Computed values

Q: What does PET-MAD-S 1.6+D3(BJ) (machine-learned potential) give for trigonal Ca2In2S5 in P-3m1 ((0001)-plane biaxial strain: +0.8%) (remark: without LO-TO splitting)?
A: The highest optical phonon frequency at Γ is 402 cm^-1.

Task: estimate the DFT (PBEsol) result for tetragonal Zr4PdAg3 in P4/mmm (remark: without LO-TO splitting).
Answer: highest optical phonon frequency at Γ 180 cm^-1